Computed values

Ir$_{6}$Zn$_{5}$Ge [Cmmm], (010) surface, d$_{slab}$ = 6.4 Å | r²SCAN | avg. NN distance r$_{NN}$: 2.540 Å | film thickness (nucleus to nucleus): 4.675 Å | smallest interatomic separation: 2.466 Å
Ag$_{2}$HgGeS$_{2}$Te$_{2}$ [Fmm2], (110) surface, d$_{slab}$ = 15.0 Å | PBEsol | avg. NN distance r$_{NN}$: 2.450 Å | film thickness (nucleus to nucleus): 15.31 Å | smallest interatomic separation: 2.237 Å
Pt$_{2}$CuIn$_{4}$ [R-3m], (10-11) surface, d$_{slab}$ = 7.4 Å | r²SCAN | avg. NN distance r$_{NN}$: 2.656 Å | film thickness (nucleus to nucleus): 5.621 Å | smallest interatomic separation: 2.559 Å
MgLa2VO6 [R-3], (11-20) surface, 5.5 Å film | HSE06 | avg. NN distance r$_{NN}$: 1.951 Å | film thickness (nucleus to nucleus): 5.107 Å | smallest interatomic separation: 1.697 Å
TiNiGeSi [Pmn2$_{1}$], (100) surface, d$_{slab}$ = 5.8 Å | r²SCAN | avg. NN distance r$_{NN}$: 2.421 Å | film thickness (nucleus to nucleus): 4.321 Å | smallest interatomic separation: 2.286 Å
MgZn$_{2}$S$_{2}$Te [Imm2], (100) surface, d$_{slab}$ = 4.0 Å | HSE06 | avg. NN distance r$_{NN}$: 2.323 Å | film thickness (nucleus to nucleus): 4.782 Å | smallest interatomic separation: 2.250 Å
Ni2CuIn [I-4m2], (100) surface, 5.6 Å film | r²SCAN | avg. NN distance r$_{NN}$: 2.539 Å | film thickness (nucleus to nucleus): 4.100 Å | smallest interatomic separation: 2.483 Å
InGaBP$_{3}$ [Cm], (010) surface, d$_{slab}$ = 5.5 Å | HSE06 | avg. NN distance r$_{NN}$: 2.120 Å | film thickness (nucleus to nucleus): 4.275 Å | smallest interatomic separation: 1.910 Å
RhCu$_{5}$ [C2/m], (010) surface, d$_{slab}$ = 7.3 Å | r²SCAN | avg. NN distance r$_{NN}$: 2.499 Å | film thickness (nucleus to nucleus): 5.479 Å | smallest interatomic separation: 2.486 Å
CsK$_{2}$At$_{3}$ [P-3m1], (10-10) surface, d$_{slab}$ = 4.5 Å | HSE06 | avg. NN distance r$_{NN}$: 3.430 Å | film thickness (nucleus to nucleus): 4.446 Å | smallest interatomic separation: 3.303 Å
Hf2TiSe2Te4 [C2/m], sheet, 2 layers | r2SCAN+D3(BJ) | avg. NN distance r$_{NN}$: 2.707 Å | vertical height h between the lowest and highest atoms: 10.33 Å | average interlayer distance d: 6.697 Å
Cs$_{2}$AgVS$_{4}$ [Fddd], (010) surface, d$_{slab}$ = 10.5 Å | HSE06 | avg. NN distance r$_{NN}$: 2.496 Å | film thickness (nucleus to nucleus): 9.365 Å | smallest interatomic separation: 2.131 Å
Mg$_{5}$MnPt$_{6}$ [Immm], (001) surface, d$_{slab}$ = 6.2 Å | r²SCAN | avg. NN distance r$_{NN}$: 2.668 Å | film thickness (nucleus to nucleus): 4.509 Å | smallest interatomic separation: 2.602 Å
Li$_{4}$UO$_{5}$ [I4/m], (110) surface, d$_{slab}$ = 18.9 Å | HSE06 | avg. NN distance r$_{NN}$: 1.988 Å | film thickness (nucleus to nucleus): 17.53 Å | smallest interatomic separation: 1.853 Å
CsBi$_{2}$F$_{7}$ [Cmmm], (100) surface, d$_{slab}$ = 10.9 Å | HSE06 | avg. NN distance r$_{NN}$: 2.339 Å | film thickness (nucleus to nucleus): 10.12 Å | smallest interatomic separation: 2.140 Å
ScGa2F9 [P-3m1] | r²SCAN (remark: doubtful: two programs disagree under PBEsol) | avg. NN distance r$_{NN}$: 1.898 Å | Ga–neighbour distance averaged over the 6 closest atoms: 1.891 Å
IrB2 [Pmmn], (100) surface, 6.3 Å film | r²SCAN | avg. NN distance r$_{NN}$: 1.864 Å | film thickness (nucleus to nucleus): 4.554 Å | smallest interatomic separation: 1.718 Å
Co$_{2}$AlGe$_{2}$ [P-3m1], (0001) surface, d$_{slab}$ = 9.4 Å | r²SCAN | avg. NN distance r$_{NN}$: 2.367 Å | film thickness (nucleus to nucleus): 7.887 Å | smallest interatomic separation: 2.349 Å
Sc$_{2}$Pt$_{4}$AlGe [Amm2], (010) surface, d$_{slab}$ = 5.3 Å | r²SCAN | avg. NN distance r$_{NN}$: 2.576 Å | film thickness (nucleus to nucleus): 3.997 Å | smallest interatomic separation: 2.468 Å
VPt2Pd6 [Fmmm], (100) surface, 5.8 Å film | r²SCAN | avg. NN distance r$_{NN}$: 2.597 Å | film thickness (nucleus to nucleus): 4.008 Å | smallest interatomic separation: 2.527 Å
Pt$_{3}$S$_{2}$Se$_{2}$Te$_{2}$ [C2/m], (010) surface, d$_{slab}$ = 7.7 Å | PBEsol | avg. NN distance r$_{NN}$: 2.393 Å | film thickness (nucleus to nucleus): 6.556 Å | smallest interatomic separation: 2.233 Å
Nb₃MoCN₂ (100) surface [Immm, orthorhombic], 10.9 Å film | r²SCAN | avg. NN distance r$_{NN}$: 2.113 Å | film thickness (nucleus to nucleus): 9.146 Å | smallest interatomic separation: 2.006 Å
Y3RhNi [P21/m], (010) surface, 3.9 Å film | r²SCAN | avg. NN distance r$_{NN}$: 2.559 Å | film thickness (nucleus to nucleus): 2.730 Å | smallest interatomic separation: 2.240 Å
uranium oxysulfide [P4/nmm], (100) surface, d$_{slab}$ = 9.4 Å | PBEsol | avg. NN distance r$_{NN}$: 2.386 Å | film thickness (nucleus to nucleus): 8.794 Å | smallest interatomic separation: 2.108 Å